Compound	Symmetry	Method	Calculated band gap [eV]
PdNi5	P-62m	r²SCAN	0.00